Calculated properties

HSE06 on r2SCAN geometries predicts that an O atom (bonded to 2 In and 3 Zn at 1.96 to 2.45 Å) in amorphous InZnO_x (In/Zn = 1/1) (pristine structure from quench run 1) (remark: such values missed their lab check; a learned potential made the glass) has a ¹⁷O QCC (C_Q) of 1.41 MHz.

transition-state theory on rev-vdW-DF2//r2SCAN+rVV10 predicts that the reaction O-H* + IiPr → O* and (IiPr·H)* (IiPr = 1,3-diisopropylimidazol-2-ylidene) on amorphous Al2O3 with 7.2 OH per nm² (2.22 nm² cell, gas at 10 Pa) (remark: this method missed its lab check on sticking probabilities; no saddle was found; one patch of a glass that a learned potential made; the path is probably at a poor site; the slab has a lower form) has a lg(r_f / s⁻¹) per site, reverse reaction excluded, T = 250 °C of 4.3.

r²SCAN predicts that off-center N on the Si site in scandium monosilicide (ScSi) (Cmcm, No. 63) has a relaxation volume V_rel calculated with a supercell of 192 lattice sites of -3.1 Å3, a shortest defect–Sc distance of 2.02 Å, a displacement of the N defect atom from its site center of 0.88 Å and a QTAIM charge of the N defect atom of -1.82 e.

r2SCAN+rVV10 gives S-exchanged, initially bare w-ZnO(101̄0) (1.5 O nm⁻² replaced) (1.34 nm^2 surface supercell) a number of broken back bonds per cell of 0.0.

r2SCAN+rVV10 predicts that the etch step *PH2 + *PH → *P + PH3(g) (PH3 forming from PH2 and a neighbouring PH; once the site has reacted with 3 HF) on InP(110) at zero adsorbate coverage (1.47 nm^2 surface supercell) (remark: the saddle covers only a later part of the step) has a transition-state Bader charge of the reacting H atom of 0.08 e.

r2SCAN+rVV10 predicts that calcium- and titanium-codoped wurtzite AlN, with 25% and 25% of cation sites occupied, respectively (fully relaxed Al₂₄Ca₁₂Ti₁₂N₄₈ supercell, one special quasi-random structure) (remark: not checked against measurements) has an a-axis lattice constant of 3.334 Å and a lattice parameter c of 5.116 Å.

ωB97M-V//ωB97X-D3(BJ) predicts that gaseous Rh(OMe)3 (name: trimethoxorhodium) (remark: not checked against measurements) has an IE_v of 8.66 eV, an adiabatic ionization energy of 8.19 eV, an EA_vert of 0.82 eV, an adiabatic electron affinity of 2.08 eV and a vertical detachment energy (VDE) of the anion of 2.83 eV.

r2SCAN+rVV10 predicts that a top Mg atom (originally bonded to 5 O) carrying 2 tfac (the surface has 2 H on its O atoms; tfac = trifluoroacetylacetonate) on bare MgO(100) (1.41 nm² cell) (remark: a state may be metastable; crowded by its periodic images) has a Bader atomic charge of Mg of 1.76 e, a total Bader charge of the ligands of -1.89 e, an outward displacement of the Mg atom of 1.12 Å, a shortest Mg–surface bond length of 2.01 Å and a no. of Mg-surface bonds left of 2.